Calculated properties

Task: estimate the r²SCAN ΔSCF on r²SCAN+rVV10 geometries result for a C atom (bonded to H, 2 C and Ru, and to Hf of the surface) of intact adsorbed RuCp2 on hydroxylated monoclinic HfO$_2$($\bar{1}$11) surface (2.3 terminal OH/nm², 2.3 bridging OH/nm²) (at a coverage of 0.76/nm²) (remark: not checked against measurements).
Answer: core-level C 1s binding-energy shift (relative to C bonded to H, 2 C and Ru in gaseous RuCp2) -0.38 eV, initial-state part of the C 1s shift (relative to C bonded to H, 2 C and Ru in gaseous RuCp2) 0.71 eV and final-state (screening) part of the C 1s shift (relative to C bonded to H, 2 C and Ru in gaseous RuCp2) -1.09 eV

Q: What does RPBE ΔSCF on r²SCAN+rVV10 geometries give for a C atom (bonded to O and 2 C) of intact adsorbed acetone on Ru(0001) with a quarter monolayer of atomic oxygen adsorbed at hcp hollows in a (2×2) arrangement (at a coverage of 0.99/nm²) (remark: not checked against measurements)?
A: The core-level C 1s binding-energy shift (relative to C bonded to O and 2 C in gaseous acetone, after adding the adsorbate-free surface's work function) is -2.77 eV.

Task: estimate the r²SCAN ΔSCF on r²SCAN+rVV10 geometries result for a C atom (bonded to O and Mo; one of 5 alike) of intact adsorbed Mo(CO)6 on adsorbate-free (111) surface of CoSi$_2$ with Si/Co/Si as its top three atomic layers (at a coverage of 0.91/nm²) (remark: not checked against measurements; at best metastable, as a reacted form is lower).
Answer: C 1s core-level shift (work function of the adsorbate-free surface added) with respect to C bound to O and Mo in gaseous molybdenum hexacarbonyl -1.97 eV, initial-state part of the C 1s shift (relative to C bonded to O and Mo in gaseous hexacarbonylmolybdenum, after adding the adsorbate-free surface's work function) 0.76 eV and final-state (screening) part of the C 1s shift (relative to C bonded to O and Mo in gaseous hexacarbonylmolybdenum, after adding the adsorbate-free surface's work function) -2.73 eV

Task: estimate the r²SCAN ΔSCF on r²SCAN+rVV10 geometries result for a C atom (in C6H6N; bonded to H and 2 C; one of 5 alike) of the adsorbed product of the step OH* + aniline → NHPh* + H2O on α-cristobalite SiO$_2$(101) slab with single (Q3) silanols at a coverage of 4.9 nm⁻² (at a coverage of 0.61/nm²) (remark: not checked against measurements; the product may have lower forms).
Answer: core-level C 1s binding-energy shift (relative to C bonded to H and 2 C in gaseous aniline, 1.39 and 1.40 Å from its heavy neighbours) 0.04 eV, initial-state part of the C 1s shift (relative to C bonded to H and 2 C in gaseous aniline, 1.39 and 1.40 Å from its heavy neighbours) 0.80 eV and final-state (screening) part of the C 1s shift (relative to C bonded to H and 2 C in gaseous aniline, 1.39 and 1.40 Å from its heavy neighbours) -0.76 eV

Task: estimate the RPBE ΔSCF on r²SCAN+rVV10 geometries result for a C atom (bonded to 3 H and C) of intact adsorbed Pt(MeCp)Me3 on bare NiSi(010), in the setting Pnma, whose b is the shortest axis (coverage 0.89 per nm²) (remark: not checked against measurements; the thin slab distorts; the surface is metastable, as it has a lower form; partly dissociated, with a bond stretched by over 18%; at best metastable, as a reacted form is lower; a charge-transfer final state, so the main line may lie higher).
Answer: core-level C 1s binding-energy shift (relative to C bonded to 3 H and C in gaseous Pt(MeCp)Me3, after adding the adsorbate-free surface's work function) -0.92 eV

Q: What does PBEsol ΔSCF on r²SCAN+rVV10 geometries give for a C atom (in C3H7Cl2Si; bonded to 2 H and 2 C) of reacted Si(nPr)Cl3 (split into C3H7Cl2Si (on Cu) and Cl (on Cu)) on pristine copper (111) substrate (at a coverage of 1.14/nm²) (remark: not checked against measurements; other products may be lower)?
A: The core-level C 1s binding-energy shift (relative to C bonded to 2 H and 2 C in gaseous Si(nPr)Cl3, after adding the adsorbate-free surface's work function) is -1.83 eV.

Q: What does RPBE ΔSCF on r²SCAN+rVV10 geometries give for a C atom (in C5H9O2; bonded to 3 H and C; one of 3 alike) of reacted tBuCOOH (split into C5H9O2 (on Ti) and H (on Ti)) on bare TiN(100) (coverage 0.86 per nm²) (remark: not checked against measurements; other products may be lower; the hole is probably overscreened in this small cell; a charge-transfer final state, so the main line may lie higher)?
A: The core-level C 1s binding-energy shift (relative to C bonded to 3 H and C in gaseous tBuCOOH, after adding the adsorbate-free surface's work function) is -2.04 eV.

Task: estimate the HSE06 ΔSCF on r²SCAN+rVV10 geometries result for a C atom (in C5H8O2; bonded to 3 H and C; one of 2 alike) of reacted acetylacetone (enol) (inserted into a surface Si-Si bond) on Si(100)-(2×1), with one OH and one H on each dimer, and every OH on the same side of the row (coverage 0.85 per nm²) (remark: not checked against measurements; other products may be lower).
Answer: E$_B$(C 1s) − E$_B$(C 1s of C bonded to 3 H and C in gaseous Hacac, 1.50 Å from its heavy neighbor) -1.90 eV

Task: estimate the HSE06 ΔSCF on r²SCAN+rVV10 geometries result for a C atom (in CH3; bonded to 3 H, and to Al of the surface) of reacted AlMe3 (split into C2H6Al (on Al and O) and CH3 (on Al)) on bare amorphous Al2O3 (coverage 0.90 per nm²) (remark: not checked against measurements; one small patch, and a learned potential made the glass; other products may be lower).
Answer: C 1s BE shift from the vapor-phase AlMe3 value for C with bonds to 3 H and Al -0.65 eV

Q: What does r²SCAN ΔSCF give for a nearest-neighbor $\mathrm{C_{S}}$–$\mathrm{N_{S}}$ pair in 2H-molybdenum disulfide (No. 194) (2H polytype, at the measured lattice, charge -1, atom: C with 1 N at 1.58 Å and 3 Mo at 2.02 Å, part of the defect) (remark: such values missed their lab check)?
A: The C 1s binding energy minus that of carbon substituting for sulfur in charge state -2 is 1.82 eV, the initial-state term of ΔE$_B$(C 1s) (reference: C on the S site, defect charge -2) is 1.32 eV and the core-hole screening contribution to the C 1s binding-energy shift with respect to substitutional C_S with charge -2 is 0.50 eV.

Task: estimate the HSE06 ΔSCF on r²SCAN+rVV10 geometries result for a C atom (in C9H24HfN3; bonded to 3 H and C; C-C 1.52 Å) of the adsorbed product of the step Hf(NEtMe)4 → Hf(NEtMe)3* + NEtMe* on Ge(100)-p(2×2) (clean, buckled dimers) (at a coverage of 0.78/nm²) (remark: not checked against measurements; the product may have lower forms).
Answer: C 1s BE shift referenced to C attached to 3 H and one C in TEMAHf vapor 0.32 eV

Q: What does r²SCAN ΔSCF on r²SCAN+rVV10 geometries give for a C atom (in C8H13Pt; bonded to 3 C and Pt) of reacted Pt(MeCp)Me3 (split into C8H13Pt (on W) and CH3 (on W)) on pristine tungsten (110) substrate (at a coverage of 0.88/nm²) (remark: not checked against measurements; other products may be lower)?
A: The core-level C 1s binding-energy shift (relative to C bonded to 3 C and Pt in gaseous Pt(MeCp)Me3, after adding the adsorbate-free surface's work function) is -1.12 eV, the initial-state part of the C 1s shift (relative to C bonded to 3 C and Pt in gaseous Pt(MeCp)Me3, after adding the adsorbate-free surface's work function) is 1.49 eV and the final-state (screening) part of the C 1s shift (relative to C bonded to 3 C and Pt in gaseous Pt(MeCp)Me3, after adding the adsorbate-free surface's work function) is -2.61 eV.

Task: estimate the HSE06 ΔSCF on r²SCAN+rVV10 geometries result for a C atom (bonded to 3 H and C) of intact adsorbed acetic acid on pristine AlN(10$\bar{1}$0) (at a coverage of 1.08/nm²) (remark: not checked against measurements; at best metastable, as a reacted form is lower).
Answer: C 1s core-level shift with respect to C bound to 3 H and another C in gaseous AcOH -2.75 eV

Task: estimate the r²SCAN ΔSCF on r²SCAN+rVV10 geometries result for a C atom (in C3H5O; bonded to 2 H and 2 C) of reacted EtCOOH (split into C3H5O (on Ir and O) and OH (on Ir)) on 0.25 ML O(fcc)/Ir(111)-(2×2) (at a coverage of 0.98/nm²) (remark: not checked against measurements; other products may be lower).
Answer: core-level C 1s binding-energy shift (relative to C bonded to 2 H and 2 C in gaseous EtCOOH, after adding the adsorbate-free surface's work function) -1.11 eV, initial-state part of the C 1s shift (relative to C bonded to 2 H and 2 C in gaseous EtCOOH, after adding the adsorbate-free surface's work function) 0.69 eV and final-state (screening) part of the C 1s shift (relative to C bonded to 2 H and 2 C in gaseous EtCOOH, after adding the adsorbate-free surface's work function) -1.80 eV

Task: estimate the r²SCAN ΔSCF on r²SCAN+rVV10 geometries result for a C atom (in CH3O3S; bonded to 3 H and S) of reacted MeSO3H (split into CH3O3S (on Si) and H (on N)) on amorphous Si3N4 with 4.3 NH2 and 4.3 NH per nm² (coverage 0.86 per nm²) (remark: not checked against measurements; one small patch, and a learned potential made the glass; the surface is metastable, as it has a lower form; other products may be lower).
Answer: C 1s binding energy shift with respect to C bound to 3 H and one S in gaseous methanesulfonic acid -1.42 eV, initial-state part of the C 1s shift (relative to C bonded to 3 H and S in gaseous MeSO3H) -0.46 eV and final-state (screening) part of the C 1s shift (relative to C bonded to 3 H and S in gaseous MeSO3H) -0.96 eV

Task: estimate the r²SCAN ΔSCF on r²SCAN+rVV10 geometries result for a C atom (bonded to 3 H and B) of intact adsorbed BMe3 on bare RuAl(110) (coverage 1.00 per nm²) (remark: not checked against measurements).
Answer: core-level C 1s binding-energy shift (relative to C bonded to 3 H and B in gaseous BMe3, after adding the adsorbate-free surface's work function) -1.77 eV, initial-state part of the C 1s shift (relative to C bonded to 3 H and B in gaseous BMe3, after adding the adsorbate-free surface's work function) 1.09 eV and final-state (screening) part of the C 1s shift (relative to C bonded to 3 H and B in gaseous BMe3, after adding the adsorbate-free surface's work function) -2.86 eV

Task: estimate the r²SCAN ΔSCF on HSE06 geometries result for a C atom (bonded to 1 O at 1.40 Å and 3 C at 1.63 to 1.67 Å; bonded to the added O; 0.9 Å into the 4H-SiC from the interface at the Si face (0001) of 4H-SiC) at a C dangling bond (backed by three C, a C on a Si site of the top layer) with added OH (charge 0; 0.2 Å into the amorphous SiO2 from the interface at the Si face (0001) of 4H-SiC) in a stack of model 4 of SiO$_2$ on polar 4H-SiC surfaces (remark: atoms' shifts narrowly missed their lab check; one small model of the interface).
Answer: C 1s binding energy shift with respect to the average in the interior of defect-free 4H-SiC 4.24 eV

Task: estimate the PBEsol ΔSCF on r²SCAN+rVV10 geometries result for a C atom (bonded to O and S, and to 2 Ni of the surface) of intact adsorbed COS on bare NiAl(110) (coverage 1.08 per nm²) (remark: not checked against measurements; at best metastable, as a reacted form is lower).
Answer: binding-energy shift ΔE$_b$ of the C 1s photoemission peak after adding the work function of the surface without adsorbates, taking C attached to O and S in gas-phase COS as zero -4.77 eV

Q: What does HSE06 ΔSCF on r²SCAN+rVV10 geometries give for a C atom (bonded to 2 H, O and C) of intact adsorbed EtOH on pristine GaAs(110) (at a coverage of 0.74/nm²) (remark: not checked against measurements; less sure, as electrons probably drifted into a level that the hole pulls down)?
A: The core-level C 1s binding-energy shift (relative to C bonded to 2 H, O and C in gaseous EtOH) is -0.38 eV.

Task: estimate the RPBE ΔSCF on r²SCAN+rVV10 geometries result for a C atom (bonded to O and Ru, and to 3 Mo of the surface) of intact adsorbed tricarbonyl(1,3-cyclohexadiene)ruthenium on Mo(110), with half a layer of O in threefold hollows (2×1) (coverage 0.89 per nm²) (remark: not checked against measurements; at best metastable, as a reacted form is lower).
Answer: core-level C 1s binding-energy shift (relative to C bonded to O and Ru in gaseous Ru(chd)(CO)3, after adding the adsorbate-free surface's work function) -3.04 eV

Task: estimate the HSE06 ΔSCF on r²SCAN+rVV10 geometries result for a C atom (bonded to 3 H and N; one of 2 alike) of intact adsorbed SiMe3(NMe2) on anatase TiO$_2$(001) hydroxylated to 4.7 terminal OH groups/nm² (at a coverage of 0.78/nm²) (remark: not checked against measurements; the real surface's full reconstruction is left out; at best metastable, as a reacted form is lower).
Answer: C 1s core-electron binding energy (CEBE) relative to that of C with 3 H and one N as bonded neighbours in the free Me3SiNMe2 molecule -0.54 eV

Task: estimate the r²SCAN ΔSCF result for a nearest-neighbor $\mathrm{C_{O}}$–$\mathrm{N_{O}}$ pair in monoclinic gallium oxide (charge +1, on the O site with 3 Ga at 1.84 to 1.94 Å, atom: C with 1 N at 1.30 Å and 2 Ga at 1.96 to 2.06 Å, part of the defect) (remark: such values missed their lab check; less sure, as charge may have moved towards the hole).
Answer: ΔE$_B$(C 1s) relative to C_i (q = +4) -7.41 eV and final-state screening term in ΔE$_B$(C 1s) relative to C_i(q = +4) -0.89 eV

Q: What does PBEsol ΔSCF on r²SCAN+rVV10 geometries give for a C atom (bonded to F and 2 C, and to Zn of the surface) of intact adsorbed hexafluorobutadiene on bare a-InGaZnO$_4$ (at a coverage of 0.86/nm²) (remark: not checked against measurements; one small patch, and a learned potential made the glass; a bond of the surface opens)?
A: The core-level C 1s binding-energy shift (relative to C bonded to 2 C and F in gaseous C4F6) is -2.03 eV.